According to DFT-r2SCAN, MgZn2CdS3Se (Cm, No. 8) has a volume of 22.4 Å3/atom. According to DFT-PBEsol, Ti2SO2 (C2, No. 5) has an average DOS within approximately ±0.4 eV of the Fermi level of 0.440 states/eV per atom, a Hill shear modulus of 67.41 GPa, a VRH Young's modulus of 172.1 GPa, a highest Gamma-point phonon wavenumber of the calculated cell of 568.3 cm-1, a Poisson's ratio (Voigt–Reuss–Hill average) of 0.276 and a longitudinal wave velocity of the polycrystalline aggregate of 7.170 km s⁻¹. At the M06-SX level, La2SSe2 (Immm) shows a theoretical E_g (direct) of 2.563 eV. At the DFT-PBEsol level, Sn3Te (P4/mmm) shows a volume of 29.1 Å3/atom.